{"compound": "PtTiSi₂", "space_group": "Pmmm, no. 47", "system": "-3% strain along the [010] axis, no transverse cell relaxation", "method": "BLYP", "DOS within ~0.2 eV of EF [states/eV per atom]": 0.545, "average Fermi velocity [10⁵ m/s]": 4.730}
{"compound": "L12 SnPt₃", "system": "+1.8% [110]/[001] shear strain", "method": "HSE06", "DOS within ~0.2 eV of EF [states/eV per atom]": 0.218, "average Fermi velocity [10⁵ m/s]": 3.865, "E_strained − E_unstrained [meV atom⁻¹]": 1.502, "shear stress τ [GPa]": 1.649}
{"compound": "Sn₂Hg₂Se₃Te", "space_group": "Amm2, no. 38", "method": "LDA", "DOS within ~0.2 eV of EF [states/eV per atom]": 0.370}
{"compound": "MoZr₂C₂", "space_group": "P6̄m2, no. 187", "method": "LDA", "DOS within ~0.2 eV of EF [states/eV per atom]": 0.389}
{"compound": "MnFePt2Ni4", "space_group": "Pmm2", "method": "PBEsol", "DOS within ~0.2 eV of EF [states/eV per atom]": 0.857, "DOS spin polarization near EF [%]": -17.96, "maximum site-projected spin moment [μ_B]": 3.355}
{"compound": "FeLaSi", "space_group": "P4/nmm, no. 129", "system": "(100) biaxial strain, ε = +3%", "method": "r2SCAN+SOC", "DOS within ~0.2 eV of EF [states/eV per atom]": 0.919, "E_strained − E_unstrained [meV atom⁻¹]": 12.32, "avg. in-plane stress (+ = tension) [GPa]": 3.054}
{"compound": "Au₃SO₄F", "space_group": "P4̄3m, no. 215", "method": "TPSS", "DOS within ~0.2 eV of EF [states/eV per atom]": 0.442}
{"compound": "Zn₂Rh₄TiGe", "space_group": "P4/mmm, no. 123", "system": "(001) biaxial strain, ε = -2%", "method": "WC", "DOS within ~0.2 eV of EF [states/eV per atom]": 0.248}
{"compound": "Sn₃AlAg₆", "space_group": "Cm, no. 8", "system": "constrained to the Ag₆AlGa₃ lattice", "method": "LDA", "remark": "doubtful", "DOS within ~0.2 eV of EF [states/eV per atom]": 0.294}
{"compound": "SnU", "space_group": "P4/mmm, no. 123", "method": "PBEsol+SOC", "DOS within ~0.2 eV of EF [states/eV per atom]": 2.274, "maximum site-projected spin moment [μ_B]": 1.674, "largest orbital moment magnitude on any atom [μ_B]": 0.940}
{"compound": "MnCr₂", "space_group": "C2/m, no. 12", "system": "(010) biaxial strain, ε = +1.5%", "method": "PBEsol", "DOS within ~0.2 eV of EF [states/eV per atom]": 1.279, "E_strained − E_unstrained [meV atom⁻¹]": 8.140, "avg. in-plane stress (+ = tension) [GPa]": 7.708}
{"compound": "Ag₇Cu₂", "space_group": "P3̄1m, no. 162", "system": "6 GPa", "method": "HSE03", "DOS within ~0.2 eV of EF [states/eV per atom]": 0.207}
{"compound": "Rh₃TaB", "space_group": "Pm3̄m, no. 221", "system": "constrained to the HfRh₃B lattice", "method": "HSE06", "DOS within ~0.2 eV of EF [states/eV per atom]": 0.934}
{"compound": "Pt₂Te₃", "space_group": "R3̄m, no. 166", "method": "PBEsol", "DOS within ~0.2 eV of EF [states/eV per atom]": 0.279}
{"compound": "Ta₄Sc₅S", "space_group": "I4/mmm, no. 139", "method": "HSE06", "remark": "doubtful", "DOS within ~0.2 eV of EF [states/eV per atom]": 0.582}
{"compound": "ScTi₂N", "space_group": "P6₃/mmc, no. 194", "system": "constrained to the Zr₂ScN lattice", "method": "PBEsol", "remark": "doubtful: the cells may be in different spin or electronic states, so their differences needn't come from the stated change", "DOS within ~0.2 eV of EF [states/eV per atom]": 1.427}
{"compound": "AlB2-type TiB2", "space_group": "P6/mmm", "system": "+3.38% shear strain between [1-100] and [11-20]", "method": "r2SCAN", "DOS within ~0.2 eV of EF [states/eV per atom]": 0.127, "E_strained − E_unstrained [meV atom⁻¹]": 9.290, "shear stress τ [GPa]": 10.35}
{"compound": "La₂PbSe₃", "space_group": "P3̄m1, no. 164", "method": "BLYP", "DOS within ~0.2 eV of EF [states/eV per atom]": 0.634}
{"compound": "ZrAu4", "space_group": "I4/m", "system": "+2% biaxial strain in the (001) plane", "method": "r2SCAN", "DOS within ~0.2 eV of EF [states/eV per atom]": 0.335, "E_strained − E_unstrained [meV atom⁻¹]": 3.971, "avg. in-plane stress (+ = tension) [GPa]": 1.518}
{"compound": "Al₄CuCo₂Mo", "space_group": "R3̄m, no. 166", "method": "HSE06", "DOS within ~0.2 eV of EF [states/eV per atom]": 0.356}
{"compound": "MoV₄Ta", "space_group": "Cmmm, no. 65", "method": "r2SCAN+rVV10", "DOS within ~0.2 eV of EF [states/eV per atom]": 1.190}
{"compound": "Sb4SeTe5", "space_group": "Imm2", "system": "at 3 GPa", "method": "HSE06", "DOS within ~0.2 eV of EF [states/eV per atom]": 0.538}
{"compound": "Pt₃Nb", "space_group": "Pm3̄m, no. 221", "system": "+0.75% uniaxial deformation along [001]", "method": "SOGGA", "DOS within ~0.2 eV of EF [states/eV per atom]": 1.327, "average Fermi velocity [10⁵ m/s]": 2.568, "E_strained − E_unstrained [meV atom⁻¹]": 0.567, "σ (uniaxial, tension positive) [GPa]": 1.703}
{"compound": "In4S3Se2Te", "space_group": "Cm", "method": "rev-vdW-DF2", "DOS within ~0.2 eV of EF [states/eV per atom]": 0.141}
{"compound": "Mo₂TiHfSi₄", "space_group": "Pmm2, no. 25", "system": "1.5 GPa", "method": "r2SCAN", "DOS within ~0.2 eV of EF [states/eV per atom]": 0.416}
{"compound": "BaPbTa2O6", "space_group": "P4/mmm", "system": "+2% biaxial strain in the (001) plane", "method": "PBEsol", "DOS within ~0.2 eV of EF [states/eV per atom]": 0.351, "E_strained − E_unstrained [meV atom⁻¹]": 13.22, "avg. in-plane stress (+ = tension) [GPa]": 7.744}
{"compound": "Ni₄PtPd₂Mn", "space_group": "P4/mmm, no. 123", "method": "r2SCAN", "DOS within ~0.2 eV of EF [states/eV per atom]": 0.980, "DOS spin polarization near EF [%]": -67.25, "maximum site-projected spin moment [μ_B]": 3.967, "orbital moment m_orb of the most strongly magnetic element [μ_B]": 0.008}
{"compound": "ZrRuFePb", "space_group": "F-43m", "method": "vdW-DF-C09", "DOS within ~0.2 eV of EF [states/eV per atom]": 0.267, "average Fermi velocity [10⁵ m/s]": 2.111, "shear modulus (VRH average) [GPa]": 87.01, "Young's modulus (Voigt–Reuss–Hill average) [GPa]": 226.5, "elastic tensor component C11 [GPa]": 292.6, "elastic tensor component C12 [GPa]": 139.4}
{"compound": "RuCo4Ni3", "space_group": "Pmm2", "method": "MGGAC", "DOS within ~0.2 eV of EF [states/eV per atom]": 0.853, "DOS spin polarization near EF [%]": -44.47, "maximum site-projected spin moment [μ_B]": 2.030}
{"compound": "Al₂PtCo₃Cu₂", "space_group": "Pmmm, no. 47", "system": "constrained to the Ir₂Co₃PtAl₂ lattice", "method": "r2SCAN", "DOS within ~0.2 eV of EF [states/eV per atom]": 0.600, "DOS spin polarization near EF [%]": -44.12, "maximum site-projected spin moment [μ_B]": 1.775}
{"compound": "MoTa₃N₂", "space_group": "P3m1, no. 156", "method": "AM05", "DOS within ~0.2 eV of EF [states/eV per atom]": 0.496}
{"compound": "ZnCu₂Ag₂", "space_group": "R3̄m, no. 166", "system": "constrained to the Pt₂Cu₂Zn lattice", "method": "r2SCAN", "DOS within ~0.2 eV of EF [states/eV per atom]": 0.258}